{"compound": "monoclinic BaBeSiO4", "space_group": "Cm", "method": "HSE06+BSE", "electron–hole binding energy of the lowest direct excitonic state [eV]": 0.707, "real part of the complex refractive index at 589 nm with excitonic effects": 1.783}
{"compound": "rhombohedral NaRb2TlF6", "space_group": "R-3", "method": "HSE06+BSE", "electron–hole binding energy of the lowest direct excitonic state [eV]": 2.272, "energy of the lowest optically active exciton [eV]": 3.828, "real part of the complex refractive index at 589 nm with excitonic effects": 1.578}
{"compound": "montroydite (HgO)", "space_group": "Pnma", "system": "under +3.38% shear between [100] and [001]", "method": "HSE06+BSE", "electron–hole binding energy of the lowest direct excitonic state [eV]": 0.526}
{"compound": "monoclinic C2F4", "space_group": "P2_1/c", "method": "HSE06+BSE", "electron–hole binding energy of the lowest direct excitonic state [eV]": 4.019, "energy of the lowest optically active exciton [eV]": 4.167}
{"compound": "rhombohedral TlHF2", "space_group": "R-3m", "system": "+1% uniaxial strain parallel to [0001]", "method": "HSE06+BSE", "electron–hole binding energy of the lowest direct excitonic state [eV]": 1.041, "energy of the lowest optically active exciton [eV]": 4.518, "real part of the complex refractive index at 589 nm with excitonic effects": 1.817}
{"compound": "trigonal Ba3SrTa2O9", "space_group": "P-3m1", "method": "HSE06+BSE", "electron–hole binding energy of the lowest direct excitonic state [eV]": 0.748, "energy of the lowest optically active exciton [eV]": 4.569, "real part of the complex refractive index at 589 nm with excitonic effects": 2.144}
{"compound": "Mg3ZnO4", "space_group": "I-42m", "method": "HSE06+BSE", "electron–hole binding energy of the lowest direct excitonic state [eV]": 0.529, "energy of the lowest optically active exciton [eV]": 3.842, "real part of the complex refractive index at 589 nm with excitonic effects": 1.845}
{"compound": "β-cristobalite SiO2", "space_group": "I-42d", "method": "HSE06+BSE", "electron–hole binding energy of the lowest direct excitonic state [eV]": 1.477, "real part of the complex refractive index at 589 nm with excitonic effects": 1.518, "measured": "SiO2 (quartz, P3121): refractive index = 1.553 (at 589.3 nm, 293 K); SiO2 (α-quartz, P3121): exciton binding energy = 0.6 eV (single crystal, approximate, absorption edge minus first exciton peak)"}
{"compound": "LaAlCl6", "space_group": "Fm-3m", "method": "G0W0+BSE", "remark": "doubtful", "electron–hole binding energy of the lowest direct excitonic state [eV]": 1.555, "energy of the lowest optically active exciton [eV]": 6.127, "real part of the complex refractive index at 589 nm with excitonic effects": 1.629}
{"compound": "hexagonal Mg5ZnO6", "space_group": "P-6m2", "system": "at p = 4 GPa", "method": "HSE06+BSE", "electron–hole binding energy of the lowest direct excitonic state [eV]": 0.623, "energy of the lowest optically active exciton [eV]": 4.114, "real part of the complex refractive index at 589 nm with excitonic effects": 1.808}
{"compound": "Cs2SbOF5", "space_group": "I4mm", "method": "G0W0+BSE", "electron–hole binding energy of the lowest direct excitonic state [eV]": 3.035, "energy of the lowest optically active exciton [eV]": 4.205, "real part of the complex refractive index at 589 nm with excitonic effects": 1.463}
{"compound": "rhombohedral BaMg2As2O8", "space_group": "R-3", "system": "at p = 6 GPa", "method": "HSE06+BSE", "electron–hole binding energy of the lowest direct excitonic state [eV]": 0.783, "energy of the lowest optically active exciton [eV]": 4.984, "real part of the complex refractive index at 589 nm with excitonic effects": 1.851}
{"compound": "monoclinic LaS2", "space_group": "C2/m", "system": "lattice fixed to that of LaSe2", "method": "HSE06+BSE", "remark": "doubtful", "electron–hole binding energy of the lowest direct excitonic state [eV]": 0.518, "energy of the lowest optically active exciton [eV]": 2.695, "real part of the complex refractive index at 589 nm with excitonic effects": 2.714}
{"compound": "solid hydrogen peroxide (HO)", "space_group": "P41212", "system": "at 8 GPa", "method": "HSE06+BSE", "electron–hole binding energy of the lowest direct excitonic state [eV]": 3.275, "energy of the lowest optically active exciton [eV]": 4.568, "real part of the complex refractive index at 589 nm with excitonic effects": 1.672}
{"compound": "tetragonal Rb2AuH5", "space_group": "I4mm", "system": "biaxial ε∥ = +2.4%, (001) plane", "method": "G0W0+BSE", "electron–hole binding energy of the lowest direct excitonic state [eV]": 1.469, "energy of the lowest optically active exciton [eV]": 3.059}
{"compound": "MgCN2", "space_group": "R-3m", "method": "HSE06+BSE", "electron–hole binding energy of the lowest direct excitonic state [eV]": 1.543, "real part of the complex refractive index at 589 nm with excitonic effects": 1.946}